Computed values

r2SCAN run on Al substituting for Co at the Σ5 (310)[001] symmetric tilt grain boundary in fluorite CoSi2, substituting for Co on the boundary plane, one solute atom per 0.89 nm² (remark: not checked against measurements) finished: solute segregation energy, referenced to a substitutional site in bulk CoSi2 (negative values favour segregation) = -0.75 eV